DFT results

| compound | case | functional | remark | log10 of the equilibrium fractional coverage by the intact molecule, ignoring reactions (250 °C) |
|---|---|---|---|---|
| a-HfO₂ with a surface OH coverage of 6.7 per nm² | tetrakis(dimethylamido)hafnium adsorbed on a full inhibitor layer of phenylphosphonic acid (bound by PhPO3H2 + OH* → PC6H5O3* + H* + H2O; 3.3 per nm²), less one molecule per cell,, 1.19 nm² cell, gas at 10 Pa | transition-state theory on optB88-vdW//r2SCAN+rVV10 | not checked against measurements; one patch of a glass that a learned potential made; with estimated vibrations | -4.5 |
| bare TiN(100) surface | bis(acetylacetonato)dicarbonylruthenium adsorbed on a full inhibitor layer of aniline (bound by aniline → C6H6N* + ½ H2; 4.5 per nm²), less one molecule per cell,, 1.78 nm² cell, gas at 10 Pa | transition-state theory on optB88-vdW//r2SCAN+rVV10 | not checked against measurements; with estimated vibrations | -5.6 |